{"compound": "rock-salt YSe", "space_group": "Fm-3m", "system": "P substituting for Se, 1 in 16", "method": "PBE", "substitution energy [eV]": -0.3}
{"compound": "Na3AgIn2", "space_group": "Fd-3m", "system": "Au substituting for Ag, 1 in 4", "method": "PBEsol", "substitution energy [eV]": -0.6}
{"compound": "ordered Sc₀.₈In₀.₂N", "space_group": "#12", "method": "r2SCAN", "formation energy [eV/atom]": -1.7}
{"compound": "HfPtSi(001) surface", "space_group": "#62", "system": "film 11.2 angstroms in thickness", "method": "r2SCAN+D3(BJ)-ATM", "remark": "doubtful: it includes the strain energy of another functional's geometry", "surface energy [J/m2]": 2.7}